* NaLi2SF (P6_3/mmc): r2SCAN+rVV10 mass per unit volume 1.94 g/cc, energy relative to competing phases 44 meV per atom, cohesive energy per atom 3.75 eV/atom
* Cs2Mo3Re3Sb3Se3 (P-6): r2SCAN+rVV10 mass per unit volume 7.48 g/cc, energy relative to competing phases 140 meV per atom, cohesive energy per atom 4.68 eV/atom
* Ag2GeTeS2 (Imm2): r2SCAN+rVV10 mass per unit volume 5.35 g/cc, energy relative to competing phases 37 meV per atom, cohesive energy per atom 3.38 eV/atom
* LiB18N18 (P3m1), spin-restricted: r2SCAN+D4 mass per unit volume 2.31 g/cc, DOS(E_F) 0.12 per eV per atom